Simulation summary

PBEsol run on Σ21 [1̄11] symmetric tilt grain boundary with a (541) boundary plane in fcc copper (remark: not checked against measurements) finished: work of separation per unit area = 3.06 J/m2
HSE06 run on Σ11 (77-1)/(-5-57)[1-10] asymmetric tilt grain boundary in diamond-cubic Ge (remark: not checked against measurements; a lower structure may exist; may depend on the cell's size) finished: work of separation per unit area = 1.94 J/m2
r2SCAN run on Σ9 (114)[1-10] symmetric tilt grain boundary in bcc Fe (remark: not checked against measurements; r2SCAN probably overstates its magnetism) finished: work of separation per unit area = 3.66 J/m2
RPBE run on the (31-44) twin boundary in hcp Zr (remark: not checked against measurements; a lower structure may exist; the work of separation may be too high; may not be converged; may depend on the cell's size; the boundary is a wide layer) finished: work of separation per unit area = 2.50 J/m2
r2SCAN run on Sigma-3 (445̄)/(2̄2̄7)[11̄0] asymmetric tilt grain boundary in face-centered cubic Rh (remark: not checked against measurements) finished: work of separation per unit area = 3.90 J/m2
PBEsol run on Σ9 (114)[11̄0] symmetrical tilt grain boundary of face-centred cubic Ir (remark: not checked against measurements; a lower structure may exist; the work of separation may be too high; may not be converged) finished: work of separation per unit area = 5.19 J/m2
RPBE run on the Σ19 (116)[1-10] symmetric tilt grain boundary in CsCl-type RhAl (remark: not checked against measurements) finished: work of separation per unit area = 3.22 J/m2
PBEsol run on the (201)[010] symmetric tilt grain boundary in C11b WSi2 (remark: not checked against measurements; a lower structure may exist) finished: work of separation per unit area = 3.88 J/m2
r2SCAN run on Σ3 [11̄0] asymmetric tilt grain boundary with boundary planes (778̄) and (1̄1̄4) in bcc W (remark: not checked against measurements) finished: work of separation per unit area = 6.61 J/m2
RPBE run on the Σ5 (001) twist grain boundary in fluorite NiSi2 (remark: not checked against measurements; a lower structure may exist) finished: work of separation per unit area = 1.82 J/m2
PBEsol run on symmetric tilt grain boundary on the (113) plane about the [11̄0] axis in MoSi₂ (C11b structure) (remark: not checked against measurements) finished: work of separation per unit area = 3.60 J/m2
r2SCAN run on Σ3 (110) twist grain boundary in bcc Ta (remark: not checked against measurements) finished: work of separation per unit area = 4.85 J/m2
RPBE run on Σ17 (223)[1-10] symmetric tilt grain boundary in fluorite CoSi2 (remark: not checked against measurements; may include another fault beside the boundary; a lower structure may exist; the work of separation may be too high; may not be converged; may depend on the cell's size; the boundary is a wide layer) finished: work of separation per unit area = 2.06 J/m2
PBEsol run on the CsCl-type NiAl(110) / 3.4 Cl atoms per nm² / CsCl-type NiAl(110) junction, listed from the bottom up, close-packed rows parallel (remark: the same calculation in r2SCAN missed its lab check; an idealized interface; a lower structure may exist) finished: minimum work of separation = 2.16 J/m2
PBEsol run on Σ = 5 (430)/(100) asymmetrical tilt boundary about [001] in face-centred cubic Au (remark: not checked against measurements) finished: work of separation per unit area = 1.88 J/m2
r2SCAN run on Σ7 (21-30) twin boundary in WC-type MoP (remark: not checked against measurements) finished: work of separation per unit area = 3.85 J/m2
RPBE run on the Σ13 (431)[-111] symmetric tilt grain boundary in bcc Nb (remark: not checked against measurements; the work of separation may be too high; may depend on the cell's size) finished: work of separation per unit area = 3.19 J/m2
RPBE run on the (20-21) twin boundary in WC-type WC (remark: not checked against measurements) finished: work of separation per unit area = 4.33 J/m2
PBEsol run on Σ5 (310)[001] symmetric tilt grain boundary in θ-CuAl2 (remark: not checked against measurements) finished: work of separation per unit area = 2.67 J/m2
r2SCAN run on the (013) twin boundary in monoclinic HfO2 (remark: not checked against measurements; a lower structure may exist; the work of separation may be too high; may not be converged; may depend on the cell's size) finished: work of separation per unit area = 2.25 J/m2
HSE06 run on (1̄01) twin plane in monoclinic ZrO₂ (remark: not checked against measurements) finished: work of separation per unit area = 2.10 J/m2
PBEsol run on rock-salt MgO Σ3 (441)/(225)[11̄0] asymmetric tilt grain boundary (remark: not checked against measurements) finished: work of separation per unit area = 3.62 J/m2
PBEsol run on bcc-Mo(110)/S/bcc-Mo(110) with an interfacial S areal density of 7.1 nm⁻², listed from the bottom up, close-packed rows parallel (remark: the same calculation in r2SCAN missed its lab check; an idealized interface; the parted faces rebuild) finished: minimum work of separation = 3.36 J/m2
HSE06 run on Σ21 (541)[-111] symmetric tilt grain boundary in diamond-cubic Si (remark: not checked against measurements; may depend on the cell's size) finished: work of separation per unit area = 2.86 J/m2